DFT results

HSE06 run on GaP finished: calculated minimum vertical band gap = 2.547 eV [lab value: smallest direct gap = 2.78 eV (298 K, at zone centre)]
PBE+D3 run on HINaRb (P4mm, #99), under uniaxial strain of -1% in the [001] direction finished: calculated minimum vertical band gap = 3.682 eV
LDA (VWN) run on SrZrO3 (Imma) finished: calculated minimum vertical band gap = 3.590 eV
r2SCAN run on HgTe (P3_221, #154), under uniaxial strain of -0.75% in the [1-100] direction finished: calculated minimum vertical band gap = 0.778 eV [lab value: unstrained HgTe (F-43m): band gap = 0.0 eV (300 K)]
r2SCAN+D3(BJ) run on Bi2Sb2Te3Se3, sheet, +1.6% biaxial strain in its plane finished: calculated minimum vertical band gap = 0.920 eV
HSE06@PBE run on GeTe, sheet, +3% biaxial strain in its plane finished: calculated minimum vertical band gap = 1.224 eV
PBEsol run on ordered Si0.75Ge0.25O2 (Pmmm, #47), +1.5% [100] uniaxial strain, lateral dimensions fixed finished: calculated minimum vertical band gap = 3.622 eV
LDA run on MgO7Zn6 (C2/m, #12) finished: calculated minimum vertical band gap = 1.867 eV